- BaPtZn2Si [I4mm]: hybrid DFT (HSE06) mean atomic volume 20.9 Å3/atom
- HfTiN2 [P-3m1]: DFT (r2SCAN) density 9.966 g/cm^3, nearest-neighbor distance averaged over all atoms 2.189 Å, unit-cell parameter a 3.046 Å, length of lattice vector c 10.55 Å, avg. NN distance at the Ti site (6 neighbors) 2.168 Å